Computed values

Task: estimate the r²SCAN with HSE06 band edges result for a hydrogen substitutional on nitrogen in sinoite (Si₂ON₂) (best-case growth conditions for incorporation, μ_H = -0.71 eV and μ_N = -2.3 eV with the elemental standard states as zero) (remark: not checked against measurements).
Answer: formation energy with Fermi level at valence band top (charge +2) -0.41 eV, formation energy with Fermi level at valence band top (charge +1) 2.03 eV, formation energy with Fermi level at valence band top (charge 0) 3.60 eV, formation energy with Fermi level at valence band top (charge -1) 8.68 eV, formation energy with Fermi level at valence band top (charge -2) 13.62 eV and formation energy with Fermi level in mid gap 3.60 eV

Task: estimate the r²SCAN+rVV10 result for the reaction O-H* + Mo(cht)(CO)3 → O-Mo(CO)3(cht·H)* (Mo(cht)(CO)3 = tricarbonyl(cycloheptatriene)molybdenum) on methylated a-SiO₂ representing SiOCH, with surface densities of 2.8 nm⁻² for Si-CH₃ and 1.4 nm⁻² for OH (simulation cell cross-section 1.45 nm²) (remark: a structure isn't fully relaxed; one patch of a glass that a learned potential made; the slab may have a lower form).
Answer: length of the new H-C bond in the product 1.09 Å and length of the new Mo-O bond in the product 2.10 Å

Task: estimate the optB88-vdW on rev-vdW-DF2 geometries result for an ordered monolayer of the phosphonic acid C8H19O3P (R-PO(OH)2 → RPO3H* + ½ H2, R = octyl) on bare Ru(0001) (3.17 molecules per nm², 1 per cell) (remark: not checked against measurements; noisy by about 0.05 eV).
Answer: work function of the uncoated surface 5.32 eV

Q: What does r2SCAN give for a Zn atom (bonded to 4 O; 3.21 Å from the defect) at an O vacancy (charge 0; the missing O was bonded to 1 Ga and 2 Zn; nearest metals Zn at 1.5 Å, Ga at 1.7 Å, Zn at 1.9 Å, Zn at 3.2 Å and Zn at 3.5 Å) in melt-quenched amorphous InGaZnO₄ (quench rate 3 K/ps) (remark: not checked against measurements; a learned potential made the glass; with the core hole its sign may differ)?
A: The initial-state Zn 1s binding-energy shift (relative to its element's mean in the defect-free film) is 0.37 eV and the initial-state Zn 1s binding-energy shift (relative to the same atom without the defect) is -0.05 eV.

Task: estimate the HSE06 result for a single O₂ molecule in an interstitial position in amorphous 2:1 Ga-Zn oxide (next to a void, where at charge 0 it settles as molecular O₂ in the triplet state, both O atoms lacking bonds to metal cations) (remark: a learned potential made the glass; not checked against measurements, and a related check on crystals missed; one site in one model).
Answer: effective correlation energy U -0.17 eV

Q: What does r²SCAN with semicore states give for an O atom (bonded to 3 In and 1 Ga at 1.98 to 2.25 Å) in a-InGaZnO (In:Ga:Zn = 3:1:1) (defect-free, melt-quenched sample 1) (remark: such values missed their lab check; a learned potential made the glass)?
A: The quadrupole coupling C_Q of ¹⁷O is 2.20 MHz.

Q: What does PBE0-D3(BJ) give for the gas-phase reaction GeH3(NMe2) → GeH2 + HNMe2?
A: The magnitude of the transition state's imaginary frequency is 1474 cm-1, the Ge-H distance in the transition state (breaking bond) is 1.616 Å, the Ge-N distance in the transition state (breaking bond) is 1.993 Å and the N-H distance in the transition state (forming bond) is 1.505 Å.

Task: estimate the binary-encounter-Bethe (BEB) theory on Hartree-Fock orbitals with an ωB97M-V threshold result for gaseous CoCp(C2H4)2 (name: (cyclopentadienyl)bis(ethylene)cobalt) (remark: not checked against measurements; Hartree-Fock's electronic state may differ from DFT's).
Answer: peak total electron-impact ionization cross section 23.9 Å² and electron energy at the peak of the ionization cross section 80 eV

Q: What does HSE06 ΔSCF on r²SCAN+rVV10 geometries give for a Mo atom (bonded to 2 O and 2 Cl, and to 2 O of the surface) of intact adsorbed MoO2Cl2 on hydroxylated m-ZrO₂(1̄11) slab with 4.5 bridge-bonded OH per nm² of surface (surface concentration Γ = 0.75 nm⁻²) (remark: its lab check passed, but had no case like this; its calibration, in a metal, may not carry over; a bond of the surface opens; less sure, as electrons probably drifted into a level that the hole pulls down; functionals disagree widely; less sure for a transition metal in a compound)?
A: The core-level Mo 3d5/2 binding energy (from the vacuum level of the adsorbate-free surface, calibrated to one measured line) is 238.24 eV.

Q: What does r²SCAN+rVV10 give for one N2 molecule in hydrogenated amorphous SiCN with 39 atomic percent hydrogen (simulated as Si₃₆N₂₂C₂₈H₅₄) (lowest-energy interstitial site of one cell, centre 2.75 Å from the nearest pristine host atom, shortest contact with the host N···H 2.67 Å, static configuration) (remark: the glass is a bond-switching model)?
A: The harmonic wavenumber of the guest with the glass held still (highest mode) is 2490 cm-1, the harmonic wavenumber of the guest with the glass held still (2nd highest mode) is 90 cm-1 and the harmonic wavenumber of the guest with the glass held still (3rd highest mode) is 70 cm-1.

Task: estimate the HSE06 result for the Σ11 (332)[1-10] symmetric tilt grain boundary in diamond-cubic Ge (remark: from thin grains and few k-points, so it can be tenths of an eV off; may depend on the cell's size).
Answer: computed band gap 0.59 eV, highest occupied level relative to the bulk valence band maximum -0.12 eV and lowest empty level relative to the bulk conduction band minimum -0.24 eV

Q: What does HSE06 (partly with r²SCAN force constants) + T-matrix and Boltzmann transport give for Li on C's site in 4H-SiC [P63mc] (4H polytype, quasi-cubic (k) C site, charge +3, Li relaxed off the site, like an interstitial beside a vacancy, no free-carrier scattering, 1e20 defects/cm³, averaged over directions) (remark: the same calculation in r2SCAN missed its lab check on dopants that give free carriers; the defect's scattering is probably a little low; from a small supercell, whose images affect the defect strongly)?
A: The lattice thermal conductivity at 300 K (with only the defect's force-constant change) is 173 W/(m K).

Task: estimate the r²SCAN-D4/SMD//B3LYP-D4 result for the aqueous cleavage of the Si-Ge bond of Si(GeH3)(OH)2-GeH3 (a cluster model of SiGe) by H2F3⁻ (3 further explicit waters, etchant at 1 mol/L, associative path) (remark: this method missed its lab check; ωB97M-V's barriers for Ge and SiGe are far above those from measured etch rates).
Answer: Gibbs energy barrier at 25 °C (largest rise from the reactants or any minimum reached first) 44.3 kJ/mol and log10 of the Eyring rate per bond in s⁻¹ (25 °C, 1 mol/L of etchant) 5.0

Q: What does r²SCAN+rVV10 give for 3-atom Ti cluster on the clean buckled-dimer Si(100)-p(2×2) surface (adsorbed without reacting with the surface) (remark: this method missed its lab check; may include a change of the surface itself; an atom lies within the surface; rests on an intact structure that is metastable against reacting with the surface; the flat form isn't level)?
A: The energy of the heaped or upright form less the flat-lying form is 1.05 eV.

Task: estimate the ωB97M-V//ωB97X-D3(BJ) result for gaseous POBr3 (name: tribromooxophosphorus).
Answer: Br 4p share of the orbital emptied by vertical ionization 64 %, O 2p share of the orbital emptied by vertical ionization 34 % and root-mean-square radius of the orbital emptied by vertical ionization 2.1 Å

Task: estimate the r²SCAN+rVV10 result for a free-standing (10-10) film of 6 cation layers cut from wurtzite (P63mc) GaN (2×1 cell, with 2 H2O taken up on each face per 33 Å² cell) (remark: not checked against measurements).
Answer: mean bond length of N bound to 4 cations (at the surface) 1.94 Å, mean Bader charge of N bound to 4 cations (at the surface) -1.62 e, mean bond length of NH bound to 3 cations (at the surface) 1.95 Å, mean Bader charge of NH bound to 3 cations (at the surface) -1.06 e, mean bond length of OH bound to 1 cation (at the surface) 1.83 Å and mean Bader charge of OH bound to 1 cation (at the surface) -0.66 e

Q: What does PBEsol ΔSCF on r²SCAN+rVV10 geometries give for an O atom (bonded to C, and to 2 W of the surface) of intact adsorbed HCOOH on W(110) (clean surface) (surface concentration Γ = 0.88 nm⁻²) (remark: not checked against measurements)?
A: The core-level O 1s binding-energy shift (relative to O bonded to C in gaseous HCOOH, after adding the adsorbate-free surface's work function) is -2.21 eV.

Q: What does PBEsol + Boltzmann transport with a constant mean free path give for BaPd₂Bi₂ [P2₁/m] (structure optimized with r2SCAN, axes chosen so that c > a > b) (remark: the same calculation in r2SCAN missed its lab check; without dispersion, so weakly bound layers or chains may lie too far apart; so anisotropic that a polycrystal's value can lie far from the mean)?
A: The apparent carrier density from the size of the mean Hall coefficient at 295 K is 3.52 ×10²² cm⁻³ and the Hall mobility at 295 K per nm of mean free path is 0.959 cm²/(V s).

Q: What does PBEsol give for tantalum on a lattice site in Mo [Im3̄m] (remark: this method missed its lab check)?
A: The relaxation volume is 2.0 Å³, the slope of the formation energy with tensile biaxial strain in the (110) plane is -38 meV/% and the slope of the formation energy with tensile strain under uniaxial stress along [100] is -17 meV/%.

Task: estimate the r²SCAN+rVV10//rev-vdW-DF2 result for the formation of cyclo[CH₂CHCHCHCHCHCHCH]* and H* from cyclo[CH₂CHCHCHCH₂CHCHCH]* on the Si termination of PtSi(011) (lattice constants b < a < c) (remark: not checked against measurements).
Answer: reaction energy (each species adsorbed separately) 0.05 eV

Q: What does optB88-vdW on rev-vdW-DF2 geometries give for an ordered monolayer of the thiol C6H5F9S (R-SH → RS* + H*, R = 1H,1H,2H,2H-perfluorohexyl, H* on a surface anion) on unmodified HfO₂(1̄11) in the monoclinic phase (surface density 2.29 molecules per nm², 1 in each cell) (remark: this kind of calculation missed its lab check; such changes were mostly too negative)?
A: The change in work function on coating (the step in the vacuum level, with no band bending) is -0.52 eV.

Q: What does r²SCAN-D4/SMD//B3LYP-D4 give for the oxidation of the Si–Si bond in the silicon cluster model SiF₃-SiH₃ by HO₂⁻ in aqueous solution (3 extra explicit H2O, [etchant] = 1 M, multistep oxidation pathway) (remark: this method missed its lab check)?
A: The Gibbs energy of the reactant complex relative to the separated reactants (25 °C) is 16.7 kJ/mol, the Gibbs energy of the first intermediate relative to the separated reactants (adduct, 25 °C) is 3.3 kJ/mol, the Gibbs energy of the second intermediate relative to the separated reactants (adduct, 25 °C) is -62.4 kJ/mol, the Gibbs energy of the third transition state relative to the separated reactants (Si-O forms and 3 H transfers, 25 °C) is -14.3 kJ/mol, the Gibbs energy of the third intermediate relative to the separated reactants (adduct, 25 °C) is -39.1 kJ/mol and the Gibbs energy of the fourth intermediate relative to the separated reactants (adduct, 25 °C) is -59.6 kJ/mol.

Task: estimate the r2SCAN result for regular bond between two germanium atoms near the Ge(001)/GeO₂ interface (1.1 Å into the Ge from interface 1, total charge 0, reaction: among the atoms of Ge-Ge + NH3, a step that breaks Ge-Ge, Ge-Ge, Ge-N and N-H and forms Ge-H, Ge-N and Ge-H) (remark: one path at one site in one model; not checked against measurements).
Answer: reaction energy (final less initial state) 2.60 eV

Q: What does rev-vdW-DF2 give for the reaction cyclo[CH(O)CHCHCHCH]* → (Cp)* + O* on Co(0001) (remark: this method missed its lab check)?
A: The activation barrier from the adsorbed reactant is 0.38 eV.